| compound | case | functional | remark | dissociation energy at 0 K [eV] |
|---|---|---|---|---|
| the gas-phase dissociation GeI4⁻ → GeI3 + I⁻ | - | ωB97M-V//ωB97X-D3(BJ) | not checked against measurements | 1.94 |
| the gas-phase dissociation AlMe2(CF3)⁺ → AlMe2 + CF3⁺ | - | ωB97M-V//ωB97X-D3(BJ) | not checked against measurements | 3.21 |
| gas-phase dissociation MnMe⁺ → Mn⁺ + CH3 | - | ωB97M-V//ωB97X-D3(BJ) | not checked against measurements | 2.16 |
| NH₂ neutral loss (RuF₂(NH₂)⁻ → RuF₂⁻, gas phase) | - | ωB97M-V//ωB97X-D3(BJ) | not checked against measurements | 2.13 |
| gas-phase dissociation Rh(OAc)3⁺ → Rh(OAc)2 + OAc⁺ (rearranged) | - | ωB97M-V//ωB97X-D3(BJ) | not checked against measurements; far from the other functionals | 1.66 |
| the gas-phase dissociation Mo(iPrCp)H⁻ → MoH⁻ + iPrCp | - | ωB97M-V//ωB97X-D3(BJ) | not checked against measurements; a ground state's spin is unsure | 3.41 |
| the gas-phase dissociation [(CuCl)2]⁻ (rearranged) → CuCl⁻ + CuCl | - | ωB97M-V//ωB97X-D3(BJ) | not checked against measurements | 2.48 |
| the gas-phase dissociation ZnCl2(OH2)⁺ → ZnCl(OH2)⁺ + Cl | - | ωB97M-V//ωB97X-D3(BJ) | not checked against measurements | 0.89 |
| TaO(NH₂)₂⁺ + NH₂ dissociation channel of isolated TaO(NH₂)₃⁺ | - | ωB97M-V//ωB97X-D3(BJ) | not checked against measurements | 2.57 |
| the gas-phase dissociation MeN=CH2⁺ → H2CN + CH3⁺ | parent molecule: N-methylmethanimine | ωB97M-V//ωB97X-D3(BJ) | not checked against measurements | 3.82 |
| the gas-phase dissociation Pd(CO)2⁺ → Pd(CO) + CO⁺ | - | ωB97M-V//ωB97X-D3(BJ) | not checked against measurements | 7.27 |
| formation of the O⁺ fragment ion from gaseous WO₂(OH)⁺ by neutral loss of WO(OH) | - | ωB97M-V//ωB97X-D3(BJ) | not checked against measurements | 11.69 |
| formation of the Br⁺ fragment ion from gaseous AsClBr⁺ by neutral loss of AsCl | - | ωB97M-V//ωB97X-D3(BJ) | not checked against measurements | 5.75 |
| the gas-phase dissociation MoO2I2⁺ → MoOI2 + O⁺ | - | ωB97M-V//ωB97X-D3(BJ) | not checked against measurements | 9.58 |
| dissociation of GaHBr₂⁻ into GaHBr⁻ and Br in the gas phase | - | ωB97M-V//ωB97X-D3(BJ) | not checked against measurements | 2.96 |
| gas-phase dissociation Ta(OMe)3⁺ → Ta(OMe)2⁺ + OCH3 | - | ωB97M-V//ωB97X-D3(BJ) | not checked against measurements; a ground state's spin is unsure | 5.61 |